Calculations on a surface Al atom (bonded to 3 O, and to C of the adsorbate; 0.1 Å below the adsorbate-free surface's top heavy atom) beside intact adsorbed AlMe3 on clean a-Al₂O₃ slab (adsorption density 0.90 nm⁻²) with r2SCAN on r2SCAN+rVV10 geometries (remark: one small patch, and a learned potential made the glass; at best metastable, as a reacted form is lower) yield a Bader atomic charge q(Al) in the electronic ground state of 2.45 e and a q_Bader(Al) with the core hole (hole charge included) of 2.83 e.